{"formula": "O migration along the Σ5 (310)[001] symmetric tilt grain boundary in fcc Ir", "xc": "RPBE", "remark": "the same calculation in r2SCAN missed its lab check", "barrier to interstitial diffusion of O along [001] [eV]": 1.35, "barrier to interstitial diffusion of O along [1-30] [eV]": 0.93}
{"formula": "O diffusion along the Σ5 (310)[001] symmetric tilt grain boundary in bcc W", "xc": "r²SCAN", "remark": "this method missed its lab check", "barrier to interstitial diffusion of O along [001] [eV]": 0.91, "barrier to interstitial diffusion of O along [1-30] [eV]": 1.48}
{"formula": "O diffusion along the Σ5 (310)[001] symmetric tilt grain boundary in fcc Au", "xc": "RPBE", "remark": "the same calculation in r2SCAN missed its lab check", "barrier to interstitial diffusion of O along [001] [eV]": 0.30, "barrier to interstitial diffusion of O along [1-30] [eV]": 0.50}